Simulation summary

1. rearranged bare monoclinic HfO2(001) after replacement of 8.5 O/nm² with 2 F each, surface area of 1.05 nm² per cell: r2SCAN+rVV10 (remark: a rebuilt layer, which a real surface needn't reach) mean net atomic charge (Bader) of added F with 2 Hf neighbours -0.74 e, average F–Hf bond length of added F bonded to 2 Hf 2.082 angstrom
2. a-InGaZnO (In:Ga:Zn = 4:1:1), O atom (bonded to 2 In and 2 Ga; 2.59 Å from the defect) at an O vacancy holding one H (charge +1; as H on metal; the missing O was bonded to 3 In and 1 Ga; nearest metals In at 2.2 Å, In at 2.3 Å, Zn at 2.8 Å, In at 2.8 Å and Ga at 3.3 Å): r2SCAN (remark: such values missed their lab check; a learned potential made the glass) ¹⁷O QCC (C_Q) -2.48 MHz, quadrupolar asymmetry 0.43
3. uncovered (0001) face of ruthenium, surface Ru atom (bonded to H and 9 Ru, and to C of the adsorbate; 0.1 Å above the adsorbate-free surface's top heavy atom) beside reacted HCOOH (split into CHO2 (on Ru) and H (on Ru)), at a coverage of 0.99/nm²: PBEsol ΔSCF on r2SCAN+rVV10 geometries (remark: other products may be lower) Ru 3d5/2 core-level binding energy relative to E_F (calibrated against one experimental peak) 279.83 eV, ΔBE(Ru 3d5/2) vs. the substrate peak -0.16 eV
4. freestanding (001)-oriented monoclinic Hf0.5Zr0.5O2 (P21/c) thin film with a thickness of 6 cation layers, Hf planes alternating with Zr planes, NH3 coverage: 1 per 27 Å² cell on each face: r2SCAN+rVV10 (remark: not checked against measurements; sensitive to the arrangement of H) average bond length d of OH with 2 cation neighbors on the lower-vacuum-level side 2.16 angstrom, average Bader charge of OH bridging 2 cations on the termination with the lower vacuum level -0.71 e
5. NbF5/NbSi2(10-12) (Si-terminated): rev-vdW-DF2 closest Nb(ads)–Si(surf) contact 2.70 angstrom, shortest Nb_ads–Nb_surf distance 2.92 angstrom, closest F(ads)–Si(surf) contact 1.71 angstrom, closest F(ads)–Nb(surf) contact 2.29 angstrom, longest Nb-F bond length in the adsorbate 2.40 angstrom
6. aqueous cleavage of the Si-O bond of Si(OH)F2-OH by OH⁻, microsolvated by 3 extra waters, 1 mol/L etchant, associative route: ωB97M-V/SMD//B3LYP-D4 (remark: this method missed its lab check) ΔE‡_elec(gas) contribution to ΔG‡ (25 °C) 77.2 kJ/mol, continuum solvation correction ΔΔG_solv to the free-energy barrier at 25 °C 3.5 kJ/mol, zero-point energy contribution to the Gibbs free energy of activation at 25 °C -9.8 kJ/mol, thermal enthalpy term ΔH‡_therm of the Gibbs energy of activation at 25 °C -2.7 kJ/mol, −TΔS‡ at 25 °C 5.5 kJ/mol
7. native oxide of tungsten, modeled as amorphous WO3 with 4.1 OH per nm², reaction O-[C4H13NSi]* + MoO2Cl2 → O-MoOCl2(O[C4H13NSi])* at a full inhibitor layer of bis(dimethylamino)dimethylsilane (bound by SiMe2(NMe2)2 + 2 H* → SiC4H13N* + C2H7N; 2.0 per nm²), less one molecule per cell,, lateral cell area 1.46 nm², under 10 Pa of gas: transition-state theory on rev-vdW-DF2//r2SCAN+rVV10 (remark: not checked against measurements; one patch of a glass that a learned potential made; the product can fall back, so it assumes a further step that takes 1 s; with estimated vibrations) lg(r_net / s⁻¹) per site, competing pathways excluded, T = 250 °C -13.2, lg(r_net / s⁻¹) per site, competing pathways excluded, T = 400 °C -13.4, lg(r_net / s⁻¹) per site, competing pathways excluded, T = 550 °C -13.5
8. Fe-doped tetragonal (P42/nmc) Hf0.5Zr0.5O2 with Fe on 6.25% of cation sites and compensating vacancies on 1.56% of O sites, unstressed, disorder represented by a single Hf15Zr15Fe2O63 quasirandom cell: LDA (remark: the same calculation in r2SCAN+rVV10 missed its lab check; the cell is held, and may deform if free; linear only in small fields; functionals disagree widely) mean static relative permittivity at constant strain 48.8, ε_min^S (static, smallest principal value) 21.3, intermediate principal low-frequency dielectric constant at constant strain, ionic plus electronic 58.8, largest principal static dielectric constant at fixed strain 66.2
9. wurtzite GaN with Zn on 8.33% of the cation sites and Ge on 8.33% of the cation sites, stress-free, one quasi-random Ga40Zn4Ge4N48 cell, single domain: r2SCAN (remark: not checked against measurements) piezoelectric modulus e33 0.68 C/m2, piezoelectric modulus e31 -0.41 C/m2, piezoelectric modulus e15 -0.27 C/m2, substrate-clamped piezoelectric coefficient (e31,f) -0.57 C/m2
10. Gd-Ta co-doped m-Hf0.5Zr0.5O2 (P21/c), 6.25 cat% Gd and 6.25 cat% Ta, unstressed, disorder represented by a single Hf14Zr14Gd2Ta2O64 quasirandom cell: LDA (remark: not checked against measurements; 4f levels left out) computed electronic band gap (counting any defect levels) 3.52 eV
11. bare NiAl(110) surface, surface Al atom (bonded to 6 Ni and 2 Al, and to C and Al of the adsorbate; 0.3 Å above the adsorbate-free surface's top heavy atom) beside intact adsorbed AlMe3, at a coverage of 1.08/nm²: r2SCAN ΔSCF on r2SCAN+rVV10 geometries (remark: its lab check passed, but had no case like this; its calibration, in a metal, may not carry over) Al 2p3/2 core-level binding energy relative to E_F (calibrated against one experimental peak) 72.69 eV
12. non-crystalline InGaZnO4, O atom (bonded to 1 In, 1 Ga and 2 Zn; 2.91 Å from the defect) at an O vacancy holding one H (charge +1; as H on metal; the missing O was bonded to 1 Ga and 2 Zn; nearest metals Zn at 1.8 Å, Zn at 2.6 Å, Ga at 3.5 Å, Zn at 3.6 Å and Zn at 3.6 Å): LAK on r2SCAN geometries (remark: such values missed their lab check; a learned potential made the glass; includes a lasting rearrangement of the glass) ¹⁷O QCC (C_Q) -2.90 MHz
13. gaseous Rh(acac)(C2H4)⁻, doublet, anion of: (acetylacetonato)(ethylene)rhodium: ωB97X-D3(BJ) q_Hirshfeld(Rh) 0.16 e, Hirshfeld charge on the acac ligand -0.63 e, Hirshfeld charge of the ethene ligand -0.53 e, Hirshfeld spin population on the Rh atom 0.93, Hirshfeld spin population on the acetylacetonato ligand 0.03, Hirshfeld spin population on the ethylene ligand 0.05
14. aqueous cleavage of the Zn-O bond of Zn(OH)(H2O)2-OZn(OH)(H2O)2 (a cluster model of an oxide of In, Ga, Zn or Sn, such as IGZO or ITO) by H2O2 (keeping its O-O bond), 3 additional explicit water molecules, 1 M etchant, pathway in which the metal first binds the incoming group: B3LYP-D4/C-PCM (remark: this method missed its lab check; the metal has fewer neighbors than in many solids, so may react far more easily than its film; the metal may hold too few waters; ωB97M-V's barriers on metals are below measured ones; forms with a further bridge, which can be much lower, were left out) increase in Gibbs energy at 25 °C across the pair of points setting the barrier in ωB97M-V 37.8 kJ/mol
15. beta-Si3N4, Cr incorporated on the Si sublattice (Cr_Si), charge q = 0, 2S = 2, n_def = 1×10²⁰ cm⁻³: HSE06 (partly with r2SCAN force constants) + T-matrix and Boltzmann transport (remark: the same calculation in r2SCAN missed its lab check; leaves out scattering by the defect's spin or reorientation; this method makes the pure crystal's conductivity far too high) average phonon-defect scattering rate at 2 THz due to the mass difference only 0.10 ns⁻¹, average phonon-defect scattering rate at 3 THz due to the mass difference only 0.75 ns⁻¹, average phonon-defect scattering rate at 4 THz due to the mass difference only 2.1 ns⁻¹, average phonon-defect scattering rate at 6 THz due to the mass difference only 20 ns⁻¹, average phonon-defect scattering rate at 8 THz due to the mass difference only 37 ns⁻¹, average phonon-defect scattering rate at 12 THz due to the mass difference only 29 ns⁻¹
16. reaction AlH2(Cp)* → AlH2* + (Cp)* on Al-terminated RuAl(100): rev-vdW-DF2 (remark: this method puts whole depositions too far uphill) ΔE of reaction with adsorbates at infinite separation 0.15 eV
17. Sc-P co-doped m-Hf0.5Zr0.5O2 (P21/c), 3.12 cat% Sc and 3.12 cat% P, unstressed, disorder represented by a single Hf15Zr15ScPO64 quasirandom cell: LDA (remark: not checked against measurements) one third of the trace of the optical dielectric tensor 5.06
18. amorphous In-Ga-Zn oxide (In:Ga:Zn = 5:1:3), O atom (of a hydroxyl; neighbours Zn at 2.01 Å (which has 4 O), In at 2.17 Å (5 O), In at 2.30 Å (6 O); H at 1.002 Å; 1.0 Å from the defect) at interstitial H (charge +1; as a hydroxyl; nearest metals Zn at 2.2 Å, Ga at 2.5 Å, In at 2.7 Å, In at 2.7 Å and In at 2.7 Å): HSE06 ΔSCF on r2SCAN geometries (remark: a learned potential made the glass; the structure isn't a minimum in HSE06; without the cell's charged background, about 0.2 eV higher per unit of positive charge) O 1s binding energy relative to the average for oxygen in the defect-free film 1.48 eV
19. interstitial O in a non-crystalline In-Ga-Zn mixed oxide (In:Ga:Zn = 1:3:2 by moles of metal), at a site where it rests at charge 0 as a peroxide ion, with O bonded to Zn at 1.98 Å, Zn at 2.07 Å, and O bonded to Ga at 1.85 Å, Ga at 2.13 Å, Fermi level at the conduction band minimum, against ½O2: r2SCAN (remark: a learned potential made the glass; not checked against measurements, and a related check on crystals missed; one site in one model; includes a lasting rearrangement of the glass) defect formation energy, q = -2 -1.10 eV
20. amorphous SiO2 with 4.1 Si-CH3 per nm², reaction HfCl4 → HfCl3* + Cl* (opening one of the surface's Si-O bonds), 1.45 nm² cell: r2SCAN+rVV10 (remark: may include the release of crowding strain; one patch of a glass that a learned potential made; the slab may have a lower form) length of the new Hf-O bond in the product 1.89 angstrom, length of the new Cl-Si bond in the product 2.05 angstrom
21. a free-standing (001) film of 6 cation layers cut from polar orthorhombic (Pca21) Hf0.5Zr0.5O2, polar axis c, Hf and Zr in alternate planes, 1×2 cell, with 2 × (OH⁻ added on the positive face and H⁺ added on the negative face), doped with 1 La for Hf and 1 interstitial H per 53 Å² cell, dopants in the outermost cation layer at the polarization's negative face: r2SCAN+rVV10 (remark: not checked against measurements) solution energy relative to hexagonal La2O3, H2O and monoclinic HfO2 -2.251 eV per La
22. monoclinic ZrO2 (P21/c), Si incorporated on the Zr sublattice (Si_Zr), N↑ − N↓ equivalent to 1 μB at q = +1 and 0 μB at q = 0, higher-lying local minimum at q = +1: HSE06 + one-dimensional multiphonon theory (remark: the host also self-traps holes; from an extrapolated curve; near or past the s-wave limit, so it only shows fast capture; such values missed their lab check badly, and real capture can be far faster) direct nonradiative multiphonon hole capture cross section at T = 300 K, initial charge state 0 5.5e-15 cm², direct nonradiative multiphonon hole capture cross section at T = 150 K, initial charge state 0 5.6e-15 cm², direct nonradiative multiphonon hole capture cross section at T = 450 K, initial charge state 0 5.6e-15 cm², hole capture coefficient C_p at 300 K by direct multiphonon capture, initial charge state 0 3.5e-08 cm³/s, E_a of the hole-capture cross-section σ_p(T) around 300 K (initial charge state q = 0) 0.00 eV
23. clean (110) facet of W, reaction [S]* + Ta(NtBu)(NMe2)3 → NMe2* + [S]Ta(NtBu)(NMe2)2* (Ta(NtBu)(NMe2)3 = (tert-butylimido)tris(dimethylamido)tantalum) at a full inhibitor layer of butanethiol (bound by BuSH → C4H9* + S* + ½ H2; 2.7 per nm²), lateral cell area 1.48 nm², under 10 Pa of gas: transition-state theory on r2SCAN+rVV10 (remark: not checked against measurements; from a constrained structure, not a true saddle; with estimated vibrations) lg(A/s⁻¹) for the forward reaction of the adsorbed reactant, T = 250 °C 9.1, decadic logarithm of the rate coefficient in s⁻¹ for reaction out of the adsorbed state at 250 °C -11.1
24. FE-phase ZrO2 (Pca21) with [Sr] = 6.25% of cation sites, compensating [V_O] = 3.12% of O sites and the dopants filling consecutive cation c-planes one by one, homogeneous switching via polar/spacer layer exchange, stress-free Zr30Sr2O62 cell: r2SCAN+rVV10 (remark: this method missed its lab check; real films switch at far lower fields) intrinsic coercive field for forward switching, from the steepest slope of the energy path 6.1 MV/cm, E_c (intrinsic, max. path slope, backward) 5.2 MV/cm
25. formation of [Hf(C2O4)2(H2O)4] and H2O from [Hf(C2O4)(OH)2(H2O)3] and C2H2O4 in aqueous solution, ligand, in any protonation state: oxalate: ωB97M-V/SMD//B3LYP-D4 with no outer waters (remark: not checked against measurements, and ωB97M-V/SMD's mean absolute error on binding constants is 8.1 log units) decadic logarithm of K_eq at 25 °C 11.2, Δ_rG° at 25 °C -64.0 kJ/mol
26. Pd2Si (palladium silicide) (P-62m), Si-on-Pd antisite (Si_Pd), Pd(3f) site: r2SCAN + defect scattering theory (remark: not checked against measurements; the crystal distorts easily, so it may depend on the cell; may depend on the cell's size; may not be converged with the cell's size) average residual resistivity per at.% over crystal directions, dilute limit 26.9 μΩ cm per at.%, dilute-limit defect resistivity per at.% for current along a 31.5 μΩ cm per at.%, out-of-plane (c-axis) residual resistivity per at.%, dilute limit 17.5 μΩ cm per at.%
27. F⁻ formation from gaseous SeF2 by electron-induced ion-pair dissociation, leaving SeF⁺: PBE0-D3(BJ)//ωB97X-D3(BJ) (remark: not checked against measurements) thermochemical reaction threshold ΔE(0 K) 10.02 eV
28. a single Cu adatom on Cu(111) with a quarter monolayer of O: r2SCAN+rVV10 (remark: not checked against measurements; the added element's arrangement is assumed) lowest hopping diffusion barrier 0.994 eV
29. isolated Rb⁰–Cs⁰ atom pair, energies in the center-of-mass system, classical scattering by the repulsive branch of the lowest state identified: scalar-relativistic LDA (remark: not checked against measurements) σ_MT(E = 100 eV) 6.11 Å², σ_MT(E = 300 eV) 3.60 Å², σ_MT(E = 1000 eV) 1.88 Å², σ_MT(E = 3000 eV) 0.992 Å²
30. fluorinated α-Al2O3(0001), with 5.1 terminal F and 5.1 bridging F per nm², band of the Al-F stretch of F bonded to Al (mixed with the motion of the slab's own bonds; 7 modes per cell), in-plane cell area of 1.4 nm²: r2SCAN+rVV10 ⟨d⟩ of the stretching bonds 1.628 angstrom, axial component of the bond's Cartesian interatomic force constant 31.1 eV/Å²
31. TiSi2 (Fddd), interstitial C, with a the shortest axis and c the longest: PBEsol + defect scattering theory (remark: not checked against measurements) average residual resistivity per at.% over crystal directions, dilute limit 14.7 μΩ cm per at.%
32. Si–Ge bond oxidation in SiH2(OH)-Ge(SiH3)3 (SiGe cluster model) by aqueous H2O2, stepwise oxidation mechanism, 3 additional explicit waters, etchant concentration 1 mol/L: r2SCAN-D4/SMD//B3LYP-D4 (remark: this method missed its lab check; ωB97M-V's barriers for Ge and SiGe are far above those from measured etch rates) Gibbs free energy barrier at 25 °C (largest rise from the reactants or any preceding minimum) 59.2 kJ/mol, log10 k (Eyring, per bond, k in s⁻¹, 25 °C, 1 M etchant) 2.4